Cu2HgO2Se2Sr2 (I4/mmm) by GAM → cell volume per atom 20.6 Å3/atom
Au3BiNa2RbSb (R3m) by HSE → theoretical electronic band gap 0.70 eV
S2Sn3Te4 (P3m1), using the Zr3S2Te4 cell parameters by r2SCAN+D3(BJ) → electronic DOS in a window of about ±0.2 eV centered on the Fermi energy 0.284 states/eV per atom
Rb2Sn3Te5 (C2/m) by HISS → cell volume per atom 39.5 Å3/atom
C10H12P2O4 (P-1), at a pressure of 2 GPa by rVV10 → harmonic mean of the directional hole effective masses 1.756 mₑ
BaCa3Se4 (Cmmm) by r²SCAN → compression modulus 48 GPa
Co2RhNi2Al5 (P4mm) by WC (remark: doubtful) → net magnetic moment μ 0.09 Bohr magnetons per atom
Co5NiRh4 (P-6m2), +1% strain applied along the [11-20] axis by GGA-PBEsol → average strain perpendicular to the loading direction -0.282 %
IrRh2Sc (P4/mmm) by DFT-LDA → cell volume per atom 14.3 Å3/atom
Sr2CaCoS6 (P21/c) by r²SCAN → G_H 25.47 GPa, Hill-averaged Young's modulus 66.37 GPa, largest atomic spin magnetic moment 1.095 μ_B, ν (Hill average) 0.303, polycrystalline longitudinal sound velocity 5.074 km/s, polycrystalline transverse sound velocity 2.699 km/s
C2Hf3ScTe2 (P3m1) by DFT-LDA → electronic DOS in a window of about ±0.4 eV centered on the Fermi energy 0.334 states/eV per atom
orthorhombic palladium monogermanide, under biaxial strain of -3.6% in the (001) plane by r²SCAN → electronic DOS in a window of about ±0.2 eV centered on the Fermi energy 0.297 states/eV per atom, E_strain 26.87 meV/atom, avg. in-plane stress (+ = tension) -7.255 GPa
sulphur dioxide (Aea2), ε = +1.6% along [100], all other strain components zero by r2SCAN+D3(BJ) → median energy of optical excitations 9.474 eV, E_strain -0.126 meV/atom, uniaxial stress (+ tensile, − compressive) 0.316 GPa
Tl2LiTiCl6 (P-3m1) by HSE → largest atomic spin magnetic moment 0.862 μ_B
GeIn2S (Cm) by PET-OMat-S (machine-learned potential) → ΔE vs. I-42d order 53.94 meV/atom
BrFSn (C2/m) by TASK → harmonic mean of the directional hole effective masses 0.766 mₑ